Simulation summary

Crystal & Space group & Case & Functional & Remark & Result \\
\hline
Cs2YAgF6 & Fm-3m & - & r²SCAN & - & calculated direct gap E_g,dir 4.122 eV \\
tetragonal TiMoRu2 intermetallic & P4/mmm & - & MACE-MPA-0 (machine-learned potential) & - & arithmetic mean of the Voigt and Reuss shear moduli 105.0 GPa; modulus of elasticity (Hill average) 277.8 GPa; stiffness matrix element C11 395.5 GPa; stiffness matrix element C12 146.1 GPa; stiffness matrix element C13 211.1 GPa; stiffness matrix element C33 438.2 GPa \\
orthorhombic ZrFe6Al6 intermetallic & Immm & - & GGA-PBE & - & total magnetic moment per atom 0.76 Bohr magnetons per atom \\
Zn4GeSiO8 & I-4 & - & GGA-PBEsol & - & cell volume per atom 11.7 Å³ per atom \\
quartz (silica) & P3221 & at p = 8 GPa & GGA-PBEsol & doubtful & harmonic average of the effective mass of holes over crystal directions 4.362 m_0 \\
V2MnCoBi2 & R3m & - & r²SCAN & - & cell volume per atom 17.3 Å³ per atom \\
trigonal Al6AsP5 & P3m1 & - & PET-OMAD-S (machine-learned potential) & - & cell volume per atom 20.8 Å³ per atom \\
orthorhombic cesium cobalt titanium fluoride (CsCoTiF7) & Cmcm & - & PBE+U & - & cell volume per atom 15.9 Å³ per atom \\
Cr3Nb2WN6 & Cmmm & - & GGA-PBEsol & - & total magnetic moment per atom 0.54 Bohr magnetons per atom \\
orthorhombic lead ruthenium tantalum oxide (Pb2RuTaO6) & Pmm2 & - & LDA & doubtful: it includes the strain energy of another functional's geometry & ΔH_f -1.99 eV/atom \\
trigonal C4MoSi3 & P3m1 & - & PET-MAD-S 1.6 (machine-learned potential) & - & lowest optical-branch frequency at the BZ center (negative for an imaginary mode) 118.8 cm⁻¹ \\
hexagonal zirconium molybdenum nitride (ZrMoN2) & P-6m2 & - & r²SCAN & - & D(E) averaged from about 0.2 eV below to about 0.2 eV above E_F 0.453 states/eV per atom; average Fermi velocity 2.672 10⁵ m/s \\